First-principles data

| formula | case | method | remark | change in zero-point energy on sublimation [kJ/mol] |
|---|---|---|---|---|
| the sublimation 2 HfCl4(s) → Hf2Cl8(g) | chain structure, space group P2/c, 2 formula units per primitive cell | rev-vdW-DF2 | this method missed its lab check on differences between like compounds | -3.6 |
| solid Co(cod)(C5H5) | molecular crystal, space group P21/c, 4 formula units per primitive cell | rev-vdW-DF2 | this method missed its lab check on differences between like compounds | -2.9 |
| the sublimation 1/2 Mo2(O2CCF3)4(s) → MoC4F6O4(g) | molecular crystal, space group P-1, 1 formula unit per primitive cell | rev-vdW-DF2 | this method missed its lab check on differences between like compounds | -8.5 |
| the sublimation 1/2 Al2(C7H10F6NO2)2(Me)4(s) → AlC9F6H16NO2(g) (C7H10F6NO2 has SMILES COCCNCC([O-])(C(F)(F)F)C(F)(F)F) | molecular crystal, space group P21/c, 2 formula units per primitive cell, hypothetical packing copied from the In analogue | rev-vdW-DF2 | this method missed its lab check on differences between like compounds | -7.6 |
| the sublimation Ga2(dmae)2(Me)4(s) → Ga2(dmae)2(Me)4(g) | molecular crystal, space group Pna21, hypothetical packing copied from the In analogue | rev-vdW-DF2 | this method missed its lab check on differences between like compounds | -3.5 |
| solid Zr(C7H7)2Cl2 (C7H7 has SMILES C=Cc1cc[cH-]c1) | molecular crystal, space group C2/c, 2 formula units per primitive cell | rev-vdW-DF2 | this method missed its lab check on differences between like compounds | -3.0 |
| the sublimation 1/2 Cu2(C10H19N2)2(s) → CuC10H19N2(g) (C10H19N2 has SMILES CC(C)(C)N=C1CCC(C)(C)[N-]1) | molecular crystal, space group P21/c, 2 formula units per primitive cell | rev-vdW-DF2 | this method missed its lab check on differences between like compounds | -7.0 |
| the sublimation Cu2(iPr-amd)2(s) → Cu2(iPr-amd)2(g) | molecular crystal, space group C2/c, 4 formula units per primitive cell | rev-vdW-DF2 | this method missed its lab check on differences between like compounds | -2.8 |